Calculated properties

H interstitial at the a-SiO2/a-InGaZnO4 interface, structural model 2, distance to interface 2 = 0.8 Å, in a-InGaZnO4, CN(O) = 1 at q = +1, CN(Ga) = 1 and CN(In) = 1 at q = -1 by DFT-r2SCAN (remark: one site in one model; one charge is only metastable; its depth differs with its charge; the same calculation in HSE06 missed its lab check) → ε(+1/-1) − E_VBM, a-InGaZnO4 2.57 eV
interstitial O atom in the vicinity of the a-Al2O3/a-InGaZnO4 interface, 2.3 Å into the amorphous Al2O3 from interface 1, bonded to 1 Al + 1 In + 1 O at charge +1, bonded to 2 Al + 1 In at charge -2 by DFT-r2SCAN (remark: one site in one model; one charge is only metastable; the glass itself may hold the carrier; includes a wider rearrangement of the stack; not converged with the cell's size; the same calculation in HSE06 missed its lab check) → ε(+1/0) − E_VBM, a-InGaZnO4 0.10 eV